DFT results

- model 2 of the SiO2/Si(110) interface, Si atom (bonded to 4 O at 1.60 to 1.63 Å; 4.6 Å into the amorphous SiO2 from the interface) in a stack: PBEsol ΔSCF on HSE06 geometries (remark: atoms' shifts narrowly missed their lab check; one small model of the interface; the frozen core made Si's shifts 12% too large in test molecules; includes this model's interface dipole) Si 2p core-level shift with respect to the mean binding energy in the silicon interior 3.57 eV, Si 2p XPS shift (initial-state part, referenced to the average peak position inside the Si) 1.23 eV, final-state contribution to the Si 2p core-level shift relative to the mean line inside the silicon 2.34 eV
- Si (silicon), C–As complex (C_{i}–As_{Si}), charge -1, atom: Si with 1 C at 1.82 Å, 3 Si at 2.31 to 2.44 Å and 1 As at 2.74 Å, 1.8 Å from the defect: r2SCAN ΔSCF (remark: such values missed their lab check; one k-point can split like atoms by about 0.3 eV; the frozen core may make Si's shifts 10 to 20% too large) Si 2p core-level binding energy shift from the defect-free crystal -0.33 eV, initial-state term of ΔE_B(Si 2p) (defective minus perfect crystal) -0.41 eV, final-state contribution to the Si 2p core-level shift relative to the perfect crystal 0.08 eV